NiPtGe₂ (nickel platinum germanide) (P2₁/m) was studied in r²SCAN, where its N_3d(EF) of Ni in states/(eV·Ni atom) equals 0.57, its N_5d(EF) of Pt in states/(eV·Pt atom) equals 0.21, its N_4s(EF) of Ge in states/(eV·Ge atom) equals 0.083 and its N_4p(EF) of Ge in states/(eV·Ge atom) equals 0.25.
Within r²SCAN, Sc2O2Te (P63/mmc) is found to have a N_3d(EF) of Sc in states/(eV·Sc atom) of 0.028, a N_2p(EF) of O in states/(eV·O atom) of 0.002, a N_5s(EF) of Te in states/(eV·Te atom) of 0.001 and a N_5p(EF) of Te in states/(eV·Te atom) of 0.020.